Calculated properties

## surface-chlorinated monoclinic HfO₂(1̄11), Cl coverage 2.3 terminal + 6.9 bridging per nm², recoil ejection of HfCl3 from the surface, kick along the outward normal to the group HfCl3 as a whole with ligands that it shared with its neighbours, which has 4 Hf-O and 5 Cl-Hf bonds to the surface and whose Hf lies 2.16 Å below the highest atom, 1.31 nm² cell at 0 K, one trajectory after a recoil of 17.21 eV
r2SCAN molecular dynamics results
remark: may be off, as the trajectory didn't conserve energy well
upward displacement of the HfCl₃ after 15.9 fs: 0.53 Å
upward displacement of the HfCl₃ after 32.57 fs: 1.03 Å
upward displacement of the HfCl₃ after 52.89 fs: 1.56 Å
upward displacement of the HfCl₃ after 73.44 fs: 2.05 Å
upward displacement of the HfCl₃ after 97.57 fs: 2.55 Å
upward displacement of the HfCl₃ after 124.53 fs: 3.02 Å